{"compound": "Mg₂Cd₂STe₃ (010)", "space_group": "Cm", "system": "4.4 Å thick", "method": "HISS", "remark": "doubtful: it includes the strain energy of another functional's geometry", "surface energy [J/m2]": 0.29}